Calculated properties

Calculations on a (100)-oriented surface of SrAg2GaSi (space group I4mm) (8.9 Å film) with DFT-r2SCAN yield a surface energy per unit area of 0.93 J m⁻².

With DFT-PBEsol, we obtain for a (10-10)-oriented surface of CaAg2Ga (space group R-3m) (3.9 Å film) a surface energy per unit area of 0.95 J m⁻².

Calculations on a (0001)-oriented surface of Ag6Al (space group R-3) (4.7 Å film) with DFT-PBEsol yield a surface energy per unit area of 0.99 J m⁻².

With PET-MAD-S 1.6 (machine-learned potential), we obtain for a (100)-oriented surface of CdSn2Te3 (space group I4/mmm) (4.4 Å film) a surface energy per unit area of 0.14 J m⁻².

With MACE-MPA-0 (machine-learned potential), we obtain for a (001)-oriented surface of Ti2ZnO (space group Cmcm) (4.1 Å film) a surface energy per unit area of 1.18 J m⁻².

Calculations on a (110)-oriented surface of RuFeP4 (space group P2/m) (12.2 Å film) with DFT (LDA) (remark: doubtful: it includes the strain energy of another functional's geometry) yield a surface energy per unit area of 1.81 J m⁻².

With DFT-r2SCAN, we obtain for the (110) surface of Ta8Cr (space group I4/mmm) (20.6 Å film) a surface energy per unit area of 2.53 J m⁻².

With TPSS, we obtain for the (11-20) surface of anti-CdCl2-type Cs2O (space group R-3m) (12.4 Å film) (remark: doubtful: it includes the strain energy of another functional's geometry) a surface energy per unit area of 0.14 J m⁻².

With DFT-r2SCAN, we obtain for a (11-20)-oriented surface of FeCo4Ni2 (space group R3m) (3.7 Å film) a surface energy per unit area of 2.48 J m⁻².

With DFT-r2SCAN, we obtain for the (110) surface of CuGaGe (space group F-43m) (4.1 Å film) a surface energy per unit area of 0.86 J m⁻².

With DFT-HSE06, we obtain for a (001)-oriented surface of rock-salt CeO (9.8 Å film) (remark: doubtful: it includes the strain energy of another functional's geometry) a surface energy per unit area of 1.12 J m⁻².

Calculations on a (11-20)-oriented surface of Ru4RhNi (space group P3m1) (8.0 Å film) with r²SCAN+rVV10 (remark: doubtful: it includes the strain energy of another functional's geometry) yield a surface energy per unit area of 3.60 J m⁻².

Calculations on a (001)-oriented surface of SrPtIn (space group P213) (10.5 Å film) with r²SCAN+SOC (remark: doubtful: it includes the strain energy of another functional's geometry) yield a surface energy per unit area of 0.81 J m⁻².

With HSEsol, we obtain for a (100)-oriented surface of MgMnP (space group P4/nmm) (9.3 Å film) (remark: doubtful: it includes the strain energy of another functional's geometry) a surface energy per unit area of 1.01 J m⁻².

With DFT-PBEsol, we obtain for a (11-20)-oriented surface of ordered Ti2CS0.5Se0.5 (space group P-6m2) (8.0 Å film) a surface energy per unit area of 2.36 J m⁻².

Calculations on a (110)-oriented surface of TaW4Ir5 (space group P4/mmm) (5.9 Å film) with optB88-vdW (remark: doubtful: it includes the strain energy of another functional's geometry) yield a surface energy per unit area of 3.65 J m⁻².

Calculations on a (110)-oriented surface of MgZrPdCu (space group F-43m) (13.6 Å film) with optB88-vdW (remark: doubtful: it includes the strain energy of another functional's geometry) yield a surface energy per unit area of 1.48 J m⁻².

Calculations on a (001)-oriented surface of LiPF6 (space group Fm-3m) (14.6 Å film) with r²SCAN+D4 yield a surface energy per unit area of 0.18 J m⁻².

Calculations on a (100)-oriented surface of LiAgSO4 (space group I-4) (10.1 Å film) with MS0 (remark: doubtful: it includes the strain energy of another functional's geometry) yield a surface energy per unit area of 0.32 J m⁻².

With DFT-r2SCAN, we obtain for a (10-11)-oriented surface of Fe2Ir3 (space group R-3m) (4.6 Å film) a surface energy per unit area of 2.68 J m⁻².

With SevenNet-l3i5 (machine-learned potential), we obtain for the (001) surface of Sc4BBi2 (space group I4/mmm) (22.4 Å film) a surface energy per unit area of 0.51 J m⁻².

Calculations on a (100)-oriented surface of ZnTa2O6 (space group Imm2) (5.6 Å film) with r²SCAN+rVV10 yield a surface energy per unit area of 1.11 J m⁻².

With SevenNet-0 (machine-learned potential), we obtain for a (010)-oriented surface of Ce4N2Se3 (space group C2/c) (9.9 Å film) a surface energy per unit area of 0.69 J m⁻².

With DFT-HSE06, we obtain for the (100) surface of Sn4PSe3 (space group I4/mmm) (11.6 Å film) (remark: doubtful: it includes the strain energy of another functional's geometry) a surface energy per unit area of 0.15 J m⁻².